Computed values

- Ba₂CuO₆Te [C2/m, No. 12]: GGA-PBEsol (remark: the highest of several in any direction) LO phonon at Γ 656 cm⁻¹
- monoclinic magnesium tungstate: HSE06+D3 (remark: the highest of several in any direction) LO phonon at Γ 959 cm⁻¹
- F₆GdK₃ [P2₁/c, No. 14]: GGA-PBE (remark: the highest of several in any direction) LO phonon at Γ 414 cm⁻¹
- inverse spinel NiFe2O4 [Imma]: r2SCAN+rVV10 (remark: the highest of several in any direction; with HSE06's ε∞) LO phonon at Γ 712 cm⁻¹
- tausonite (strontium titanate): LDA (remark: the highest of several) LO phonon at Γ 790 cm⁻¹
- rock-salt EuSe [Fm-3m]: rev-vdW-DF2 (remark: the same as its TO mode, since it is a metal in this method) LO phonon at Γ 145 cm⁻¹; vs measured: zone-centre LO phonon 176 cm⁻¹ (cubic, 4.2 K, Raman scattering)
- cesium hexafluorohafnate (Cs₂HfF₆) [P-3m1, No. 164]: PBE+D3 (remark: the highest of several in any direction) LO phonon at Γ 512 cm⁻¹
- rutile magnesium fluoride [P4₂/mnm, No. 136]: r²SCAN (remark: the highest of several in any direction) LO phonon at Γ 623 cm⁻¹
- silicon pyrophosphate (SiP₂O₇) [Pa-3, No. 205]: HSE06+D3 (remark: the highest of several) LO phonon at Γ 1378 cm⁻¹
- K3YF6 [P21/c]: BLYP (remark: the highest of several in any direction) LO phonon at Γ 440 cm⁻¹
- chromium tribromide (CrBr₃) [R-3, No. 148]: PBE+U (remark: the highest of several in any direction) LO phonon at Γ 295 cm⁻¹
- rutile zinc fluoride [P4₂/mnm, No. 136]: r2SCAN+rVV10 (remark: the highest of several in any direction) LO phonon at Γ 517 cm⁻¹
- tetragonal bismuth oxybromide: HSE06+D3 (remark: the highest of several in any direction) LO phonon at Γ 549 cm⁻¹
- manganese tungstate (MnWO₄) [P2/c, No. 13]: PBEsol+U, on the crystal relaxed again in that, with a U of 3.9 eV on Mn and 6.2 eV on W (remark: the highest of several in any direction) LO phonon at Γ 869 cm⁻¹
- silver molybdate (Ag₂MoO₄) [Fd-3m, No. 227]: r2SCANh (remark: the highest of several) LO phonon at Γ 887 cm⁻¹
- cubic spinel cadmium chromite: GGA-PBE (remark: the highest of several) LO phonon at Γ 616 cm⁻¹
- alpha-molybdenum trioxide: revPBE (remark: it relaxed far from the starting structure; the highest of several in any direction) LO phonon at Γ 1017 cm⁻¹
- tantalum(V) nitride (Ta₃N₅) [Cmcm, No. 63]: HSE (remark: the highest of several in any direction) LO phonon at Γ 979 cm⁻¹
- rock-salt LaS [Fm-3m]: LDA (remark: the same as its TO mode, since it is a metal in this method) LO phonon at Γ 275 cm⁻¹
- SbSeI [Pnma]: GGA-PBEsol (remark: the highest of several in any direction) LO phonon at Γ 211 cm⁻¹
- wurtzite AlN [P63mc]: BLYP (remark: the highest of several in any direction) LO phonon at Γ 878 cm⁻¹; vs measured: zone-centre LO phonon 910 cm⁻¹ (wurtzite, E1, Raman scattering)
- lanthanum hafnate pyrochlore: r2SCAN+D3 (remark: the highest of several) LO phonon at Γ 652 cm⁻¹
- pyrophanite (manganese titanate): revPBE+D3 (remark: D3 may have made this false; the highest of several in any direction) LO phonon at Γ 672 cm⁻¹
- rock-salt EuTe [Fm-3m]: AM05 (remark: the same as its TO mode, since it is a metal in this method) LO phonon at Γ 120 cm⁻¹; vs measured: EuTe (phase not stated): zone-centre LO phonon 145 cm⁻¹ (1.8 K, resonant Raman scattering)